Q: What does r2SCAN give for monoclinic Sr3Ag3Zn (C2/m)?
A: The electronic DOS at the Fermi energy is 0.46 per eV per atom.